DFT results

Calculations on an In atom (with a share of the trapped electrons; neighbours O at 2.14, 2.23 and 2.25 Å; nearest metal Zn at 2.67 Å; 2.87 Å from the defect) at an O vacancy holding one H (charge -1; as H on metal; the missing O was bonded to 1 In, 1 Ga and 1 Zn; nearest metals Zn at 1.8 Å, In at 2.4 Å, Ga at 2.8 Å, In at 2.9 Å and Zn at 3.0 Å) in low-density a-InGaZnO4 model with ρ = 5.53 g·cm⁻³ with HSE06 on r2SCAN geometries (remark: such values missed their lab check, which had only other elements; a learned potential made the glass; metals trap two of the electrons, and in HSE06 such forms are almost never as stable as charge +1; includes a lasting rearrangement of the glass) yield a C_Q (e²qQ/h) of ¹¹⁵In of -351 MHz and a quadrupolar asymmetry parameter ηQ of 0.78.